{"compound": "FePdNi2", "space_group": "R3m", "system": "-2% uniaxial strain along [0001]", "method": "PBEsol", "magnetic moment per atom [μB/atom]": 1.05}
{"compound": "tetragonal FeCo2Pd", "space_group": "P4/mmm", "method": "LDA", "magnetic moment per atom [μB/atom]": 1.60}
{"compound": "trigonal FeNiO2", "space_group": "P3m1", "method": "r²SCAN", "magnetic moment per atom [μB/atom]": 1.50}
{"compound": "orthorhombic FeAgSi2", "space_group": "Pmn2_1", "system": "at 6 GPa", "method": "PBEsol", "magnetic moment per atom [μB/atom]": 0.25}
{"compound": "tetragonal Mn3Ag2Cu5", "space_group": "P4/mmm", "method": "PBEsol", "magnetic moment per atom [μB/atom]": 1.09}
{"compound": "orthorhombic CoAg", "space_group": "Fdd2", "method": "PBE", "magnetic moment per atom [μB/atom]": 0.84}
{"compound": "ZrVS4", "space_group": "P-3m1", "system": "+0.5% biaxial strain in the (0001) plane", "method": "PBE+D3(BJ)", "magnetic moment per atom [μB/atom]": 0.17}
{"compound": "Co5BiO12", "space_group": "C2/m", "method": "LDA", "magnetic moment per atom [μB/atom]": 0.17}
{"compound": "zeta-Mn2N", "space_group": "Pbcn", "system": "+2.4% uniaxial strain along [001], other dimensions held", "method": "PBEsol", "magnetic moment per atom [μB/atom]": 1.40}
{"compound": "monoclinic CoPd", "space_group": "C2/m", "method": "PBE", "magnetic moment per atom [μB/atom]": 1.10, "measured": "CoPd (phase not stated): saturation moment per atom = 1.16 μB"}
{"compound": "cubic ZnCo3C", "space_group": "Pm-3m", "system": "spins alternating (111) planes", "method": "PBEsol", "magnetic moment per atom [μB/atom]": 0.00}
{"compound": "rhombohedral MnSnSe3", "space_group": "R3", "method": "r²SCAN", "magnetic moment per atom [μB/atom]": 0.77}
{"compound": "monoclinic Zr3CrN4", "space_group": "C2/m", "system": "at 10 GPa", "method": "PBEsol", "magnetic moment per atom [μB/atom]": 0.00}
{"compound": "cubic MnNiAlSn", "space_group": "F-43m", "method": "PW91", "magnetic moment per atom [μB/atom]": 0.92}
{"compound": "PdNi", "space_group": "R-3m", "system": "+2% biaxial strain in the (0001) plane", "method": "WC", "magnetic moment per atom [μB/atom]": 0.53}
{"compound": "RuFe", "space_group": "Cmmm", "method": "LDA", "magnetic moment per atom [μB/atom]": 1.49}
{"compound": "orthorhombic SrNiF4", "space_group": "Cmc2_1", "method": "PBE+U", "magnetic moment per atom [μB/atom]": 0.00}
{"compound": "Ba3Rh2CrO9", "space_group": "P63/mmc", "method": "r²SCAN", "magnetic moment per atom [μB/atom]": 0.20}
{"compound": "trigonal PdNi2", "space_group": "P-3m1", "method": "LDA", "magnetic moment per atom [μB/atom]": 0.54}
{"compound": "CoTi2O4", "space_group": "Fd-3m", "method": "MS2", "magnetic moment per atom [μB/atom]": 0.14}
{"compound": "tetragonal Cu2Fe2AsSb", "space_group": "P4mm", "method": "PBE", "magnetic moment per atom [μB/atom]": 0.75}
{"compound": "monoclinic Ti3Se4", "space_group": "C2/m", "system": "+4.5% shear strain between [001] and [010]", "method": "vdW-DF-cx", "magnetic moment per atom [μB/atom]": 0.13}
{"compound": "cubic Co", "space_group": "Fd-3m", "method": "r²SCAN", "magnetic moment per atom [μB/atom]": 1.87, "measured": "Co (phase not stated): saturation moment per atom = 1.72 μB (at absolute zero)"}
{"compound": "rhombohedral Mn2ZrSnO6", "space_group": "R3", "method": "PBE", "magnetic moment per atom [μB/atom]": 0.00}